{"compound": "BaGdPd2P2(0001)", "space_group": "P63/mmc", "method": "r2SCAN", "work function [eV]": 1.97}
{"compound": "Co2Ga3(0001)", "space_group": "P-3m1", "method": "r2SCAN", "work function [eV]": 4.73}
{"compound": "Zr4TaAl3", "space_group": "I4/mcm", "system": "(301) surface", "method": "r2SCAN", "work function [eV]": 3.79}
{"compound": "titanium trialuminide(1 1 8)", "space_group": "I4/mmm", "method": "r2SCAN", "work function [eV]": 4.28}